First-principles data

## 4H-silicon carbide, carbon on the silicon site neighboring vanadium replacing silicon, 4H polytype, charge +1, Cs symmetry, local vibrational mode: the 3rd highest of 6 found about its light atoms, in a phonon gap
r2SCAN meta-GGA results
remark: its lab check passed, but had no case like this; the defect has a further local mode, which wasn't calculated
harmonic vibrational frequency shift on substituting ¹³C for the defect's ¹²C: -2.8 cm⁻¹
¹²C→¹³C isotope shift of the harmonic frequency for one C atom 1.68 Å from the defect's C: -4.8 cm⁻¹